tetragonal ordered Hf0.5Zr0.5NiPdIn (P-4m2) by DFT-r2SCAN → resistivity times mean free path along worst axis 12.3 ×10⁻¹⁶ Ω m²
tetragonal Mg2CoIn8 (P4/mmm) by DFT-r2SCAN → resistivity times mean free path along worst axis 26.0 ×10⁻¹⁶ Ω m²
tetragonal CeTl2Sn (P4/mmm) by DFT-r2SCAN → resistivity times mean free path along worst axis 14.7 ×10⁻¹⁶ Ω m²
Sc6Ir5Ag (Immm) by DFT-r2SCAN → resistivity times mean free path along worst axis 30.0 ×10⁻¹⁶ Ω m²
monoclinic MnFe3Ga (P21/m) by DFT-r2SCAN → resistivity times mean free path along worst axis 14.4 ×10⁻¹⁶ Ω m², spin polarisation of current 79 %
tetragonal Ba2Au3Sn4Sb (P-4m2) by DFT-r2SCAN → resistivity times mean free path along worst axis 97.4 ×10⁻¹⁶ Ω m²
orthorhombic WCo5Pt6 (Cmmm) by DFT-r2SCAN → resistivity times mean free path along worst axis 15.9 ×10⁻¹⁶ Ω m², spin polarisation of current 21 %
tetragonal Y2MgRh4Sn3 (P-4m2) by DFT-r2SCAN → resistivity times mean free path along worst axis 19.9 ×10⁻¹⁶ Ω m²
rhombohedral Ta6Zn7 (R-3m) by DFT-r2SCAN → resistivity times mean free path along worst axis 38.2 ×10⁻¹⁶ Ω m²
VFe4Ge (C2/m) by DFT-r2SCAN → resistivity times mean free path along worst axis 18.5 ×10⁻¹⁶ Ω m², spin polarisation of current 43 %
orthorhombic IrPtGe2 (Pmn21) by DFT-r2SCAN → resistivity times mean free path along worst axis 57.5 ×10⁻¹⁶ Ω m²
tetragonal MgNb4Ir5 (P4/mmm) by DFT-r2SCAN → resistivity times mean free path along worst axis 12.3 ×10⁻¹⁶ Ω m²
Y5Pd2Bi (I4/mcm) by DFT-r2SCAN → resistivity times mean free path along worst axis 35.8 ×10⁻¹⁶ Ω m²
tetragonal Sc5RuPt4 (P4/mmm) by DFT-r2SCAN → resistivity times mean free path along worst axis 11.3 ×10⁻¹⁶ Ω m²
monoclinic K3Na2AgF9 (C2/m) by DFT-r2SCAN → resistivity times mean free path along worst axis 247 ×10⁻¹⁶ Ω m², spin polarisation of current 100 %
tetragonal MgCrRh4In2 (P4/mmm) by DFT-r2SCAN → resistivity times mean free path along worst axis 25.9 ×10⁻¹⁶ Ω m²